Calculated properties

β-Si3N4(0001) with 6.0 NH2 and 6.0 NH per nm², etch step (*N)2(*NH)Si(CH3) + HF(g) + H2O(g) → (*N)2SiF(CH3)···*NH2 + H2O(g) (HF adding across the Si-N back bond (to *NH), with H2O as the proton's relay), 1.50 nm² cell
functional: HSE06-D3(BJ)//r2SCAN+rVV10 with a CCSD(T) cluster correction
remark: r2SCAN+rVV10 missed its lab check on barriers
ΔE‡ measured from the separated reactants: 0.23 eV
energy barrier for the reverse reaction, starting from an intermediate: 0.42 eV

borophosphosilicate glass with three B and two P to 14 Si (modelled as Si28B6P4O75), reaction P=O + H2 → P(H)-OH of one molecule with one P=O bond, at one 1.46 Å bond picked for a low transition state, with the attacked P bonded to O at 1.46, O at 1.55, O at 1.57 and O at 1.57 Å, and the double bond's O to 1 P
functional: PBE0-D3(BJ) on r2SCAN+rVV10 geometries
remark: barely checked against measurements; the glass is a bond-switching model; probably about 0.2 eV too low, to judge by coupled cluster on molecules; the highest of 2 saddles; a higher saddle may lie on the way
relative TS energy ΔE$_{TS}$ (w.r.t. the gas-phase reactant and guest-free glass): 1.42 eV
transition-state energy above the molecule's lowest state beside the bond: 1.23 eV

α-cristobalite SiO2(101) with 4.9 single silanols per nm², etch step (*O)ZrF3 + H2O(g) → *OH + ZrF3(OH)(g) (H2O breaking the last Zr-O back bond; once the site has reacted with 2 HF; Zr in place of the reacting Si atom; the site also has a dative bond to *OH), 1.63 nm² cell
functional: r2SCAN+rVV10
remark: this method missed its lab check on barriers; in some methods the barrier is that of a needless saddle; the saddle may be that of another motion
ΔE‡ measured from the separated reactants: 0.56 eV
reverse barrier (from the adsorbed state): 1.53 eV
overall reaction barrier, taken as the greatest climb from any state to a later one on the energy profile including desorption: 2.40 eV

vitreous GeS$_{2}$, reaction S-S + HBr → S-Br + H-S of one molecule with one S-S bond, at one 2.06 Å bond picked as typical, with the attacked S bonded to 2 S, and the leaving S to 1 S and 1 Ge at an angle of 96° to the bond
functional: r2SCAN+rVV10
remark: barely checked against measurements; a learned potential made the glass; probably about 0.2 eV too low, to judge by coupled cluster on molecules
relative TS energy ΔE$_{TS}$ (w.r.t. the gas-phase reactant and guest-free glass): 1.39 eV
transition-state energy above the molecule's lowest state beside the bond: 1.49 eV

amorphous Hf2Si2O5N2, reaction Hf-O + NH3 → Hf-NH2 + H-O of one molecule with one Hf-O bond, at one 2.33 Å bond picked as typical, with the attacked Hf bonded to 5 O and 2 N, and the leaving O to 1 Si and 2 Hf at angles of 87° and 108° to the bond
functional: r2SCAN on r2SCAN+rVV10 geometries
remark: barely checked against measurements; a learned potential made the glass; other bonds change too; probably about 0.2 eV too low, to judge by coupled cluster on molecules; the search is unsure in glasses with a metal; the attacked bond doesn't fully break
relative TS energy ΔE$_{TS}$ (w.r.t. the gas-phase reactant and guest-free glass): 1.89 eV

vitreous HfSiO$_{4}$, reaction Si-O + CH3OH → Si-OCH3 + H-O of one molecule with one Si-O bond, at a 1.66 Å scissile bond chosen as representative, where the attacked silicon has 4 O ligands and the leaving oxygen binds 1 Si and 2 Hf at 100° and 101° to the bond
functional: r2SCAN+rVV10
remark: barely checked against measurements; a learned potential made the glass; probably about 0.2 eV too low, to judge by coupled cluster on molecules; the search is unsure in glasses with a metal; the highest of 2 saddles; a higher saddle may lie on the way
relative TS energy ΔE$_{TS}$ (w.r.t. the gas-phase reactant and guest-free glass): 1.60 eV

amorphous SiOₓ with x = 1.75 (modelled as Si40O70), reaction Si-Si + HCl → Si-Cl + H-Si of one molecule with one Si-Si bond, at one 2.34 Å bond picked as typical, with the attacked Si bonded to 3 O and 1 Si, and the leaving Si to 3 O and 1 Si at angles of 102°, 115° and 120° to the bond
functional: rev-vdW-DF2 on r2SCAN+rVV10 geometries
remark: barely checked against measurements; the glass is a bond-switching model; other bonds change too; probably about 0.2 eV too low, to judge by coupled cluster on molecules; the highest of 2 saddles
relative TS energy ΔE$_{TS}$ (w.r.t. the gas-phase reactant and guest-free glass): 1.44 eV
transition-state energy above the molecule's lowest state beside the bond: 1.59 eV

amorphous SiO2 with one OH group to six Si (modelled as Si36O75H6), reaction Si-OH + H2S → Si-SH + H2O of one molecule with one Si-OH bond, at one 1.62 Å bond picked for a low product, with the attacked Si bonded to 4 O, and the leaving O to 1 H and 1 Si at an angle of 118° to the bond
functional: PBE0-D3(BJ) on r2SCAN+rVV10 geometries
remark: barely checked against measurements; the glass is a bond-switching model; probably about 0.2 eV too low, to judge by coupled cluster on molecules
relative TS energy ΔE$_{TS}$ (w.r.t. the gas-phase reactant and guest-free glass): 1.48 eV
transition-state energy above the molecule's lowest state beside the bond: 2.16 eV

amorphous LaAlO3, reaction La-O + H2 → La-H + H-O of one molecule with one La-O bond, at one 2.79 Å bond picked for a low transition state, with the attacked La bonded to 6 O, and the leaving O to 4 La at angles of 87°, 127° and 130° to the bond
functional: PBE0-D3(BJ) on r2SCAN+rVV10 geometries
remark: barely checked against measurements; a learned potential made the glass; probably about 0.2 eV too low, to judge by coupled cluster on molecules; the search is unsure in glasses with a metal; the attacked bond doesn't fully break
relative TS energy ΔE$_{TS}$ (w.r.t. the gas-phase reactant and guest-free glass): 0.22 eV
transition-state energy above the molecule's lowest state beside the bond: 0.29 eV

H-containing amorphous SiOCN (11 at.% H, simulated as Si$_{40}$O$_{40}$N$_{18}$C$_{10}$H$_{14}$), reaction Si-O + HCl → Si-Cl + H-O of one molecule with one Si-O bond, avg. over 3 typical bond sites
functional: PBE0-D3(BJ) on r2SCAN+rVV10 geometries
remark: barely checked against measurements; the glass is a bond-switching model; probably about 0.2 eV too low, to judge by coupled cluster on molecules; many such bonds gave no path; at some sites the attacked bond doesn't fully break; at some sites a higher saddle may lie on the way
relative TS energy ΔE$_{TS}$ (w.r.t. the gas-phase reactant and guest-free glass): 1.79 eV
transition-state energy above the molecule's lowest state beside the bond: 1.98 eV

amorphous Si$_{30}$B$_{8}$O$_{72}$ (borosilicate glass, 4 B : 15 Si), reaction B-O + HCl → B-Cl + H-O of one molecule with one B-O bond, at a single typical bond 1.36 Å long, where the attacked boron has 3 B–O bonds and the leaving oxygen has 1 O–B and 1 O–Si bonds 149° apart
functional: r2SCAN+rVV10
remark: barely checked against measurements; the glass is a bond-switching model; probably about 0.2 eV too low, to judge by coupled cluster on molecules; the attacked bond doesn't fully break
relative TS energy ΔE$_{TS}$ (w.r.t. the gas-phase reactant and guest-free glass): 0.82 eV
transition-state energy above the molecule's lowest state beside the bond: 1.10 eV

vitreous Ga$_{2}$O$_{3}$, reaction Ga-O + H2 → Ga-H + H-O of one molecule with one Ga-O bond, for one 1.79 Å Ga–O bond chosen for its low-energy transition state, attacked Ga coordinated by 4 O, leaving O by 2 Ga, Ga–O–Ga angle 103°
functional: PBE0-D3(BJ) on r2SCAN+rVV10 geometries
remark: barely checked against measurements; a learned potential made the glass; other bonds change too; probably about 0.2 eV too low, to judge by coupled cluster on molecules; the search is unsure in glasses with a metal; reducing the cations instead may be far more favourable; includes a lasting rearrangement of the glass
relative TS energy ΔE$_{TS}$ (w.r.t. the gas-phase reactant and guest-free glass): 0.40 eV